DFT results

gas-phase dissociative electron attachment e⁻ + Mo(NtBu)2H2 → Mo(NtBu)H2⁻ + NtBu | B2GP-PLYP-D3(BJ)//ωB97X-D3(BJ) (remark: not checked against measurements; the double hybrid and the other functionals disagree) | thermodynamic threshold (T = 0 K): 4.77 eV
H2NO + H⁺ + 2e⁻ channel in the electron ionization of gas-phase NH2OH, parent molecule: hydroxylamine | PBE0-D3(BJ)//ωB97X-D3(BJ) | thermodynamic threshold (T = 0 K): 16.59 eV
NNN + H⁺ + 2e⁻ channel in the electron ionization of gas-phase HN3, parent molecule: hydrazoic acid | B2GP-PLYP-D3(BJ)//ωB97X-D3(BJ) (remark: this method's mean absolute error is over its lab check's limit) | thermodynamic threshold (T = 0 K): 17.41 eV
the gas-phase dissociative ionization e⁻ + TaCl(OEt) → Ta(OEt) + Cl⁺ + 2 e⁻ | B2GP-PLYP-D3(BJ)//ωB97X-D3(BJ) (remark: not checked against measurements; a ground state's spin is unsure; spin-contaminated) | thermodynamic threshold (T = 0 K): 18.37 eV
gas-phase dissociative ionization e⁻ + LaCl3(NCMe) → LaCl2(NCMe) + Cl⁺ + 2 e⁻, NCMe: acetonitrile | r2SCAN-D4//ωB97X-D3(BJ) (remark: not checked against measurements) | thermodynamic threshold (T = 0 K): 17.93 eV
gas-phase ion-pair formation e⁻ + 1,4-C6H4F2 → C6H4F⁺ (SMILES Fc1cc[c]cc1) + F⁻ + e⁻, parent molecule: 1,4-difluorobenzene | ωB97M-V//ωB97X-D3(BJ) (remark: not checked against measurements) | thermodynamic threshold (T = 0 K): 10.59 eV
reaction SnFI2(g) + e⁻ → SnFI⁺(g) + I(g) + 2e⁻ | B2GP-PLYP-D3(BJ)//ωB97X-D3(BJ) (remark: not checked against measurements) | thermodynamic threshold (T = 0 K): 9.98 eV
gas-phase dissociative ionization e⁻ + CF3C≡CH → CF2CCH + F⁺ + 2 e⁻, parent molecule: 3,3,3-trifluoropropyne | CCSD(T)//ωB97X-D3(BJ) | thermodynamic threshold (T = 0 K): 22.37 eV